Computed values

SCAN run on SnSiO4 (F-43m) finished: electron band mass = 0.50 m_e
PBEsol run on MgCdZn₃Te₅ (R3m) finished: electron band mass = 0.08 m_e
r²SCAN run on ilmenite-type LiAsO₃ (R-3) finished: electron band mass = 0.54 m_e
revPBE run on Na₂SiO₃ (Cmc2₁), -2.4% biaxial strain in the (010) plane finished: electron band mass = 0.48 m_e
PBEsol run on Ga₂NbSbO₈ (Cm), on the lattice of Al2NbSbO8 finished: electron band mass = 0.47 m_e
r2SCAN+D4 run on ordered CdSe₀.₄Te₀.₆ (Cm) finished: electron band mass = 0.09 m_e
PBE+D3(BJ) run on LiSb2NbO6 (P4mm) finished: electron band mass = 0.61 m_e
PBE run on ScCu2InO4 (P-3m1), -2% biaxial strain in the (0001) plane finished: electron band mass = 0.48 m_e